When the surface reaction SiHCH2CHCH2(a) → CH2CHCH2(a) + SiH(a) over Ni-terminated Ni2Si(100) (δ phase, axes b < a < c) is calculated with RPBE//rev-vdW-DF2 (remark: not checked against measurements), the reaction energy (each species adsorbed separately) is -0.01 eV. When the decomposition of chemisorbed or physisorbed CH3N(CH3)CHCH(CH3)O to surface-bound CH3CHCHN(CH3)CH3 and O on Ni/Si-terminated NiSi(111) is calculated with RPBE//rev-vdW-DF2 (remark: not checked against measurements), the reaction energy (each species adsorbed separately) is -0.94 eV. When the reaction Cl* + H* → HCl(g) (recombinative desorption) at two bonded surface atoms (Ge-Cl and Sn-H) on H-covered Ge(110) surface, apart from the reacting sites (1.36 nm² slab cell) is calculated with HSE06-D3(BJ)//r2SCAN+rVV10 with a CCSD(T) cluster correction (remark: not checked against measurements), the reaction energy (to the separated products) is 1.65 eV, the reaction energy (to the adsorbed products, before desorption) is 1.41 eV and the desorption energy of the gaseous product is 0.24 eV. When the reaction HCHO* → HCO* + H* on Al-terminated Al3Ti(110) is calculated with r2SCAN+rVV10//rev-vdW-DF2 (remark: not checked against measurements), the reaction energy (each species adsorbed separately) is 0.45 eV. We ran RPBE//rev-vdW-DF2 on the H-transfer step from adsorbed CH2CH(CH)O to the Rh(211) surface, CH2CH(CH)O* → CH2CH(C)O* + H* (remark: not checked against measurements) and found that its reaction energy (each species adsorbed separately) is -0.62 eV. When the ligand transfer F* + Si(CH3)4 → CH3* + SiF(CH3)3, which hands CH3 to a top Zr atom (originally bonded to 5 F and 3 O) on fluorinated monoclinic ZrO2(-111), with 18.0 F per nm² (1.33 nm² cell) is calculated with RPBE//r2SCAN+rVV10 (remark: not checked against measurements; other bonds change too; the product has a lower form; the starting site has a lower form; the surface is metastable, as it has a lower form), the reaction energy (from the separated reactants to the separated products) is 1.46 eV and the desorption energy of the gaseous product is -0.49 eV. When the H-transfer step from adsorbed CH3CH2CH to the Ni(111) surface, CH3CH2CH* → CH3CH2C* + H* is calculated with RPBE//rev-vdW-DF2 (remark: not checked against measurements), the reaction energy (each species adsorbed separately) is -0.57 eV. When the surface reaction HI* + O* → OH* + I* on the Al-terminated Al3Ta(110) surface is calculated with rev-vdW-DF2 (remark: not checked against measurements), the reaction energy (each species adsorbed separately) is -1.35 eV. We ran optB88-vdW//rev-vdW-DF2 on the reaction H2* + Cl* → HCl* + H* on Al-terminated γ-TiAl(110) (remark: not checked against measurements) and found that its reaction energy (each species adsorbed separately) is 0.64 eV. We ran RPBE//rev-vdW-DF2 on AlH(N(CH3)2)* → AlH* + N(CH3)2* on the Mo(110) surface (remark: this method puts whole depositions too far uphill; a bond is so stretched that an adsorbate may be little more than its pieces) and found that its reaction energy (each species adsorbed separately) is 0.08 eV. When the dissociation of adsorbed HF into adsorbed F and H on Ru(0001) with 3.9 preadsorbed CO per nm² (simulation cell of 1.02 nm² in the surface plane) is calculated with optB88-vdW//rev-vdW-DF2 (remark: not checked against measurements), the reaction energy (each species adsorbed separately) is -0.61 eV. We ran rev-vdW-DF2 on AlBr* → Al* + Br* on W(110) (remark: this method puts whole depositions too far uphill) and found that its reaction energy (each species adsorbed separately) is -0.35 eV. When the CCHCHCCCH2CC + O → CCHCHCCCHCC + OH reaction with all species adsorbed on Ir(211) is calculated with RPBE//rev-vdW-DF2 (remark: not checked against measurements), the reaction energy (each species adsorbed separately) is 0.51 eV. When the process Hf(NH2)Cl3(a) → Hf(HCl)(NH)Cl2(a) at the Hf/N-terminated HfN(100) surface is calculated with r2SCAN+rVV10//rev-vdW-DF2 (remark: this method puts whole depositions too far uphill; the program warned about an electronic state), the reaction energy (each species adsorbed separately) is 3.06 eV. When the reaction H(g) + CH3* → CH4(g) (abstraction by a radical) at a surface Si atom on otherwise H-covered (11-20) surface of 4H-SiC (H* on an C next to the site, 1.07 nm² cell) is calculated with r2SCAN+rVV10 (remark: not checked against measurements), the reaction energy (from the separated reactants to the separated products) is -1.07 eV. We ran optB88-vdW//rev-vdW-DF2 on the reaction ZrCl2* + H* → ZrCl* + HCl* on Si-terminated ZrSi2(021) (axes c < a < b) (remark: this method puts whole depositions too far uphill) and found that its reaction energy (each species adsorbed separately) is 2.07 eV. We ran optB88-vdW//r2SCAN+rVV10 on the reaction O-H* + HfI4 → O-HfI3* + HI at a full inhibitor layer of trimethoxy(propyl)silane (bound by Si(nPr)(OMe)3 + H* → SiC5H13O2* + CH4O; 2.5 per nm²) on amorphous HfO2 surface with an OH density of 6.7 nm⁻² (lateral cell area: 1.19 nm²) (remark: not checked against measurements; one patch of a glass that a learned potential made) and found that its reaction energy (from the separated reactants to the adsorbed products) is -0.78 eV. We ran r2SCAN+rVV10//rev-vdW-DF2 on the elementary step CH3NH* + * → CH3N* + H* on RuAl(100) with Al termination (remark: not checked against measurements) and found that its reaction energy (each species adsorbed separately) is 0.77 eV. We ran rev-vdW-DF2 on the reaction SiBrN(CH3)2* → N(CH3)2* + SiBr* on Si-terminated tetragonal MoSi2(112) (remark: not checked against measurements; the surface itself rearranges) and found that its reaction energy (each species adsorbed separately) is 0.05 eV. When the bond scission of adsorbed CH2NH that gives CH2* and NH* on the Si-terminated (111) surface of CoSi2 is calculated with RPBE//rev-vdW-DF2 (remark: not checked against measurements), the reaction energy (each species adsorbed separately) is 0.26 eV. We ran rev-vdW-DF2 on the reaction CH3CHC* → CH2CHC* + H* on Si-terminated HfSi(210) (axes b < c < a) (remark: not checked against measurements) and found that its reaction energy (each species adsorbed separately) is 0.10 eV. When OSiO(a) → SiO(a) + O(a) on the Si-terminated (112) face of the tetragonal polymorph of WSi2 is calculated with RPBE//rev-vdW-DF2 (remark: not checked against measurements; the surface itself rearranges), the reaction energy (each species adsorbed separately) is 0.79 eV. We ran rev-vdW-DF2 on r2SCAN+rVV10 geometries on the reaction Si-O + CH3OH → Si-OCH3 + H-O of one molecule with one Si-O bond in amorphous organosilicate dielectric (SiCOH) averaging 0.67 methyl groups per silicon atom (simulated as Si27C18O45H54) (one 1.63 Å bond screened for low saddle-point and product energies, nearest neighbours 4 O for the attacked Si and 2 Si for the leaving O, whose bond angle is 126°) (remark: the same calculation in r2SCAN+rVV10 missed its lab check on reaction energies; the glass is a bond-switching model) and found that its reaction energy (from the free gas and the empty glass, negative if favourable) is -0.48 eV. We ran rev-vdW-DF2 on AlH2(N(CH3)3)(a) → AlH2(a) + N(CH3)3(a) on mixed Al/Rh-terminated RhAl (110) (remark: this method puts whole depositions too far uphill) and found that its reaction energy (each species adsorbed separately) is 0.22 eV.